First-principles data

Task: estimate the r2SCAN result for the (110) surface plane of PdInGa (space group F-43m, No. 216).
Answer: electron work function 4.4 eV

Q: What does HSE06 give for La<sub>2</sub>Zr<sub>2</sub>O<sub>5</sub>Se<sub>2</sub> (space group I4/mmm, No. 139)?
A: The theoretical band-gap energy is 2.8 eV.